Computed values

[DFT-r2SCAN] ScHf7Os8 (Pm-3m): incompressibility = 230 GPa
[DFT-r2SCAN] Nb7O12F9 (R-3): incompressibility = 124 GPa